DFT results

Sr2Pd4GeAs3 in P-4m2 was studied in r2SCAN meta-GGA, where its mean Bader charge (Sr) equals 1.43 e, its mean Bader charge (Pd) equals -0.44 e, its mean Bader charge (Ge) equals 0.09 e and its mean Bader charge (As) equals -0.39 e.

Cu3Ag in No. 65 was studied in r2SCAN meta-GGA, where its mean Bader charge (Cu) equals 0.05 e and its mean Bader charge (Ag) equals -0.16 e.

Within r2SCAN meta-GGA, Ba3Cu2F12 in Pnnm is found to have a mean Bader charge (Ba) of 1.75 e, a mean Bader charge (Cu) of 1.75 e and a mean Bader charge (F) of -0.73 e.

Cu2Pt(NH3)2(CN)6 in P-3m1 was studied in r²SCAN+rVV10, where its mean Bader charge (Cu) equals 0.88 e, its mean Bader charge (Pt) equals 1.07 e, its mean Bader charge (C) equals 0.88 e, its mean Bader charge (N) equals -1.32 e and its mean Bader charge (H) equals 0.41 e.

KNO in No. 12 was studied in r2SCAN meta-GGA, where its mean Bader charge (K) equals 0.86 e, its mean Bader charge (N) equals -0.03 e and its mean Bader charge (O) equals -0.83 e.

Ag5AsSe4Cl2 in Amm2 was studied in r²SCAN+rVV10, where its mean Bader charge (Ag) equals 0.44 e, its mean Bader charge (As) equals 0.62 e, its mean Bader charge (Se) equals -0.39 e and its mean Bader charge (Cl) equals -0.61 e.

Y2Rh3Ge in R-3m was studied in r2SCAN meta-GGA, where its mean Bader charge (Y) equals 1.61 e, its mean Bader charge (Rh) equals -1.01 e and its mean Bader charge (Ge) equals -0.18 e.

RbNbOI4 in No. 5 was studied in r²SCAN+rVV10, where its mean Bader charge (Rb) equals 0.81 e, its mean Bader charge (Nb) equals 2.18 e, its mean Bader charge (O) equals -1.03 e and its mean Bader charge (I) equals -0.49 e.

Ca4Pd2Cu in Cm was studied in r2SCAN meta-GGA, where its mean Bader charge (Ca) equals 1.27 e, its mean Bader charge (Pd) equals -1.80 e and its mean Bader charge (Cu) equals -1.46 e.

Within r²SCAN+rVV10, C12H14N4S2 in No. 2 is found to have a mean Bader charge (C) of 0.34 e, a mean Bader charge (H) of 0.06 e, a mean Bader charge (N) of -1.28 e and a mean Bader charge (S) of 0.10 e.

C4H12I3O2S2Tl in C2/c was studied in r²SCAN+rVV10, where its mean Bader charge (Tl) equals 1.02 e, its mean Bader charge (H) equals 0.09 e, its mean Bader charge (C) equals -0.21 e, its mean Bader charge (O) equals -1.31 e, its mean Bader charge (S) equals 1.22 e and its mean Bader charge (I) equals -0.36 e.

C6H6O2S in P21/c was studied in r²SCAN+rVV10, where its mean Bader charge (C) equals 0.23 e, its mean Bader charge (H) equals 0.17 e, its mean Bader charge (O) equals -1.19 e and its mean Bader charge (S) equals -0.06 e.